{"compound": "Au1 Ta1", "space_group": "P4/mmm, #123", "method": "GGA-PBEsol", "lowest zone-centre optic mode frequency (negative when imaginary) [cm^-1]": 108.7}
{"compound": "MgSiN2", "space_group": "R3m", "system": "on the lattice of MgGeN2", "method": "r²SCAN", "lowest zone-centre optic mode frequency (negative when imaginary) [cm^-1]": 224.5}